DFT results

[PBEsol] MnFe₂Co (P6̄m2, hexagonal): density of states within about 0.2 eV of the Fermi energy = 1.294 states/eV per atom, average vF = 2.740 10⁵ m/s, DOS spin polarization near EF = 6.56 %, G_VRH = 170.0 GPa, VRH Young's modulus = 409.6 GPa, single-crystal elastic constant C11 = 486.9 GPa
[HSE12] Pd₂NiAu (P4/mmm, tetragonal), (110) face, d_slab = 3.9 Å (remark: doubtful: the cells may be in different spin or electronic states, so their differences needn't come from the stated change): density of states within about 0.2 eV of the Fermi energy = 0.265 states/eV per atom, DOS spin polarization near EF = -3.07 %
[optB86b-vdW] Ta₂Mo₅ (R3̄m, rhombohedral), (101̄1) face, d_slab = 11.4 Å: density of states within about 0.2 eV of the Fermi energy = 0.781 states/eV per atom
[r2SCAN] HfPd₂Cu, (100) slab, thickness ≈ 8 Å, indexed as {110} in the underlying tetragonal cell: density of states within about 0.2 eV of the Fermi energy = 0.837 states/eV per atom
[TM] VTe₄ (P4/nbm, tetragonal): density of states within about 0.2 eV of the Fermi energy = 0.169 states/eV per atom, DOS spin polarization near EF = 24.27 %, largest atomic spin magnetic moment = 1.400 μ_B
[HSE06] Ir₃Ni (P6̄m2, hexagonal), (112̄0) face, d_slab = 6.7 Å: density of states within about 0.2 eV of the Fermi energy = 0.908 states/eV per atom
[PBEsol] VPd₂Zn (P4/mmm, tetragonal), (110) face, d_slab = 5.8 Å: density of states within about 0.2 eV of the Fermi energy = 0.871 states/eV per atom
[r²SCAN+SOC] LaAgCu (C2/m, monoclinic), (001) face, d_slab = 11.5 Å: density of states within about 0.2 eV of the Fermi energy = 0.638 states/eV per atom